First-principles data

1. Al2 Ga3 P5 (Imm2), constrained to the Ga3Al2As5 lattice: GW (G0W0 from r2SCAN) calculated energy band gap 2.44 eV
2. Au1 Ba1 In1 Pt1 (R3m): DFT-HSE06 calculated energy band gap 0.00 eV
3. As1 Ga1 O1 Zn1 (Pca21): DFT-HSE06 lowest optical-branch frequency at the BZ center (negative for an imaginary mode) 72.06 cm^-1
4. LiHgI3 (C2/m): DFT-PBEsol transverse acoustic velocity vT in polycrystalline form 1.099 km s⁻¹, elastic-constant Debye temperature TD 112.5 K
5. B2 TiCu (Pm-3m), on the lattice of TiRu: optB86b-vdW near-Fermi-level density of states (DOS, window half-width ≈ 0.2 eV) 0.875 states/eV per atom, mean Fermi speed 2.878 10⁵ m/s, DOS spin polarization near EF -4.15 %, largest single-site spin moment (m_max) 0.598 μ_B
6. S6 Te2 Zr1 (C2/m): PET-OMat-S+D3(BJ) (machine-learned potential) G_Hill 18.23 GPa, modulus of elasticity (Hill average) 46.11 GPa, ν_VRH 0.265
7. Au1 Rh1 (I41/amd): DFT-HSE06 near-Fermi-level density of states (DOS, window half-width ≈ 0.2 eV) 0.476 states/eV per atom, DOS spin polarization near EF -52.16 %, largest single-site spin moment (m_max) 1.218 μ_B
8. Bi4 Mg5 Sr1 (P-3m1): PET-OMAD-S (machine-learned potential) (remark: without LO-TO splitting) maximum zone-center phonon frequency (no LO-TO splitting) 222 cm^-1
9. Co1 Ir3 Sb4 Te4 (R3): LDA+U mh* (harmonic average over directions) 0.251 m₀, energy relative to the composition-weighted average of IrSbTe and CoSbTe in their P213 forms 8.242 meV/atom
10. C1 Hf3 N3 Ti1 (Amm2): DFT-PBEsol volume per atom 11.2 Å³/atom
11. BaMgOPo (P63mc): DFT-PBEsol volume per atom 27.7 Å³/atom
12. rutile SnO2, [110] axis strained uniaxially by -0.8%: rigid-ion Morse (force field) lowest optical-branch frequency at the BZ center (negative for an imaginary mode) 167.6 cm^-1
13. Cd3 Se2 Te1 (C2): DFT-r2SCAN calculated direct band gap 0.292 eV
14. Ge1 Ta2 V3 (R-3m): PBEsol+DMFT largest lasting magnetic moment of any d shell in the paramagnetic regime 0.253 μ_B, instantaneous d-shell moment (maximum over sites) 1.853 μ_B, quasi-particle mass in units of the bare band mass 1.197
15. Ca2 Sr1 Te3 (P-3m1): DFT-HSE06 calculated direct band gap 3.369 eV
16. Al1 As2 Ga3 Sb2 (Pmm2), (100)-plane biaxial strain: -0.8%: DFT-r2SCAN volume per atom 25.5 Å³/atom